First-principles data

Within r²SCAN+rVV10, initially bare α-quartz SiO2(0001), closed by siloxane bridges, after adsorbing 0.7 HBr per nm² (1.44 nm² cell) (remark: a rebuilt layer, which a real surface needn't reach; from a provisional projection) is found to have an initial mean ICOHP of intact Si–O backbonds, surface Si later bonded to 1 added Br of -9.12 eV and a mean ICOHP of remaining silicon–oxygen back bonds after the modification at surface Si attached to 1 added Br of -8.74 eV.